crystal & system & method & max. bond angle Cl-Mo-Cl [°] \\
\hline
gaseous Mo(iPr)Cl5 & name: pentachloro(isopropyl)molybdenum & ωB97X-D3(BJ) & 162 \\
gaseous MoPhCl5 & name: pentachloro(phenyl)molybdenum & ωB97X-D3(BJ) & 160 \\
gaseous MoPhCl5⁻ & doublet, anion of: pentachloro(phenyl)molybdenum & ωB97X-D3(BJ) & 172 \\
gaseous Mo(iPr)Cl5⁻ & doublet, anion of: pentachloro(isopropyl)molybdenum & ωB97X-D3(BJ) & 170 \\
gaseous Mo(CF3)Cl5 & name: pentachloro(trifluoromethyl)molybdenum & ωB97X-D3(BJ) & 169 \\